Calculated properties

amorphous HfO₂ layer between (001)-oriented Ti₃AlC electrodes, Al atom (bonded to 1 O at 1.84 Å and 8 Ti at 2.67 to 3.21 Å; bonded to the added O; 4.1 Å into the electrode from the electrode's outer plane) at interstitial O (4.0 Å into the electrode from the electrode's outer plane) in a stack by LAK ΔSCF on r2SCAN geometries (remark: atoms' shifts narrowly missed their lab check; one small model of the interface; the stack's own moments are left out; the frozen core made Al's shifts 12% off in test molecules) => Al 2p binding energy shift with respect to the average peak position within the electrode without the defect 0.48 eV